Calculated properties

With PBEsol (partly with r2SCAN force constants) + T-matrix and Boltzmann transport, we obtain for Ir at the Si position (Ir_Si) in 4H-silicon carbide (4H structure, h site of the Si sublattice, defect charge +1, 1 × 10^20 defects per cm³, scattering by free carriers omitted, mean over directions) (remark: the same calculation in r2SCAN missed its lab check on dopants that give free carriers; the defect's scattering is probably a little low; from a small supercell, whose images affect the defect strongly; the force constants are rough) a lattice thermal conductivity at 300 K (free paths limited by boundaries to 20 nm) of 25.1 W/(m K), a lattice thermal conductivity at 300 K (free paths limited by boundaries to 100 nm) of 53.5 W/(m K) and a lattice thermal conductivity at 300 K (free paths limited by boundaries to 1000 nm) of 82.7 W/(m K).